MgV2O6 [C2/m] by HSE06 → theoretical smallest direct gap 4.274 eV
B1 Ni1 Rh2 Y1 [P4/mmm, no. 123] by r2SCAN+SOC → theoretical electronic band gap 0.00 eV
hexagonal perovskite Ba$_5$Ta$_4$O$_{15}$, -1.6% axial strain in the [1$\bar{1}$00] direction by PET-OMat-S (machine-learned potential) → strain energy 2.141 meV atom⁻¹, tension-positive uniaxial stress -2.936 GPa
Be5 Mg1 S2 Te4 [P3m1, no. 156] by r²SCAN → lowest ω$_{opt}$(Γ) (< 0 if imaginary) 32.47 1/cm
Al1 Hf1 Li1 Pt1 [F$\bar{4}$3m, no. 216] by PET-OMAD-S (machine-learned potential) → atomic volume 15.4 Å³ per atom
Cd7 S2 Se3 Te2 [R3m, no. 160] by HSE12s → atomic volume 29.6 Å³ per atom
HfZrZn [P63/mmc] by BEEF-vdW → E$_{form}$ -0.07 eV/atom
Y2RhGa3 [Cm] by PET-OMAD-S (machine-learned potential) → G$_H$ 39.92 GPa, Hill-averaged Young's modulus 104.2 GPa, polycrystalline Poisson's ratio ν (Hill average) 0.306, longitudinal sound velocity v$_l$ (polycrystalline) 4.485 km s⁻¹, S-wave velocity of the polycrystalline material 2.373 km s⁻¹, Debye temperature derived from elastic moduli 295.3 K